DFT results

Task: estimate the r²SCAN result for a Nb_{Ti} center in HfTiB4 (I-4m2, tetragonal) (substitution level 1/9).
Answer: substitution energy 0.57 eV

Q: What does mBEEF give for a Se_{Sb} center (site 4 of 4) in InGa5Sb6 (R3, rhombohedral) (substitution level 1/24) (remark: doubtful: it includes the strain energy of another functional's geometry)?
A: The substitution energy is 0.25 eV.

Q: What does PET-OMAD-S (machine-learned potential) give for Sb substituting for Mo in MoAl5 (P6322) (1 in 8)?
A: The substitution energy is 3.49 eV.

Task: estimate the HSE06 result for a La_{Y} center in B1 YN (substitution level 1/27).
Answer: substitution energy 1.45 eV

Task: estimate the PET-MAD-S 1.6 (machine-learned potential) result for a Sb_{As} center (site 4 of 4) in GaAl4PAs4 (P1, triclinic) (substitution level 1/12).
Answer: substitution energy 1.02 eV

Task: estimate the HSE06 result for a Te_{Se} center (site 1 of 2) in Y8C3NSe4 (R-3m, rhombohedral) (substitution level 1/8).
Answer: substitution energy 1.52 eV

Task: estimate the mBEEF result for Ga substituting for Hg (site 6 of 7) in Hg7Se3Te4 (Cm) (1 in 21) (remark: doubtful: it includes the strain energy of another functional's geometry).
Answer: substitution energy -0.22 eV

Q: What does r²SCAN give for a Sc_{Ta} center in monoclinic LaTaO4 (P2_1/c, monoclinic) (substitution level 1/4)?
A: The substitution energy is 4.10 eV.

Q: What does HSE06 give for a F_{O} center (site 1 of 8) in HfNb2TiO8 (Pm, monoclinic) (substitution level 1/16)?
A: The substitution energy is 1.02 eV.

Q: What does mBEEF give for W substituting for Ta in TaMnGe (P-62m) (1 in 9) (remark: doubtful: it includes the strain energy of another functional's geometry)?
A: The substitution energy is 1.06 eV.

Q: What does WC give for a Se_{O} center (site 2 of 3) in BaWO4 (P2_1/m, monoclinic) (substitution level 1/16) (remark: doubtful: it includes the strain energy of another functional's geometry)?
A: The substitution energy is 3.21 eV.

Q: What does GGA-PBEsol give for a Li_{Cu} center in Pt4Cu2Al9 (P-1, triclinic) (substitution level 1/4)?
A: The substitution energy is 0.58 eV.

Q: What does HSE06 give for a Lu_{Sc} center (next to 5 As and 1 Te) in Sc4As3Te (Cmmm, orthorhombic) (substitution level 1/16) (remark: doubtful: it includes the strain energy of another functional's geometry)?
A: The substitution energy is -0.12 eV.

Task: estimate the r²SCAN result for a Ga_{Si} center in BeSiSb2 (I-42d, tetragonal) (substitution level 1/8).
Answer: substitution energy -0.34 eV

Task: estimate the r²SCAN result for a Nb_{Sc} center in MgCu2-type ScNi2 (substitution level 1/8).
Answer: substitution energy 1.24 eV

Q: What does MACE-MPA-0 (machine-learned potential) give for a Sn_{Bi} center in In2PBi (I-42d, tetragonal) (substitution level 1/8)?
A: The substitution energy is 0.11 eV.

Q: What does HSE06 give for a Hf_{V} center in monoclinic LaVO4 (substitution level 1/4)?
A: The substitution energy is 1.43 eV.

Q: What does GGA-PBEsol give for an In_{Y} center in SrY2O4 (Fd-3m, cubic) (substitution level 1/8)?
A: The substitution energy is 5.18 eV.

Q: What does PET-OMat-S (machine-learned potential) give for a Cd_{Mn} center in V3CrMn (C2/c, monoclinic) (substitution level 1/6)?
A: The substitution energy is 2.87 eV.

Task: estimate the HSE06+D3(BJ) result for an In_{Sn} center in ZrSnS2Se2 (C2/m, monoclinic) (substitution level 1/6) (remark: doubtful: it includes the strain energy of another functional's geometry).
Answer: substitution energy 0.58 eV

Q: What does r²SCAN give for an Au_{Pd} center in PdNb2S4Se2 (C2/m, monoclinic) (substitution level 1/5) (remark: doubtful: it includes the strain energy of another functional's geometry)?
A: The substitution energy is 1.09 eV.

Task: estimate the PET-OMat-S (machine-learned potential) result for Ce substituting for Y in ThSi2-type YSi2 (I41/amd) (1 in 10).
Answer: substitution energy -0.40 eV

Task: estimate the GGA-PBEsol result for a Sb_{Te} center in Rb2Cu2TiTe4 (C222, orthorhombic) (substitution level 1/16).
Answer: substitution energy 1.53 eV

Task: estimate the PBEsol+D3(BJ) result for a Sn_{Al} center (site 1 of 3) in GaAl5As4Sb2 (P2, monoclinic) (substitution level 1/10) (remark: doubtful: it includes the strain energy of another functional's geometry).
Answer: substitution energy 1.13 eV

Task: estimate the GGA-PBEsol result for a Sn_{In} center in NiCu2In (P4/mmm, tetragonal) (substitution level 1/8).
Answer: substitution energy -0.17 eV

Task: estimate the MS-PBEl result for a Sc_{Zn} center in ZnGeO3 ilmenite (substitution level 1/8) (remark: doubtful: it includes the strain energy of another functional's geometry).
Answer: substitution energy -3.59 eV

Q: What does optB86b-vdW give for a Ti_{Ru} center in YRuSi (P4/nmm, tetragonal) (substitution level 1/8) (remark: doubtful: it includes the strain energy of another functional's geometry)?
A: The substitution energy is 1.03 eV.

Task: estimate the rMS-RPBEl result for a P_{C} center in Cs2MnFeC6N6 (I4/mmm, tetragonal) (substitution level 1/12) (remark: doubtful: it includes the strain energy of another functional's geometry).
Answer: substitution energy 1.15 eV

Q: What does r²SCAN give for a S_{As} center (site 2 of 2) in In8N3As5 (I-4m2, tetragonal) (substitution level 1/10)?
A: The substitution energy is -1.42 eV.

Task: estimate the r²SCAN result for a Cd_{In} center (site 1 of 3) in In3Ga3As2Sb4 (P3m1, trigonal) (substitution level 1/9).
Answer: substitution energy 0.50 eV

Q: What does PET-OMAD-S (machine-learned potential) give for a W_{Mo} center (3-fold site) in HfMoCN (P31m, trigonal) (substitution level 1/9)?
A: The substitution energy is 0.16 eV.

Q: What does rVV10 give for a Sb_{S} center (site 4 of 4) in VSn3S4Te4 (P3m1, trigonal) (substitution level 1/12) (remark: doubtful: the cells may differ in a second way, such as a distortion that only some of them made, so their differences needn't come from the stated change)?
A: The substitution energy is 1.00 eV.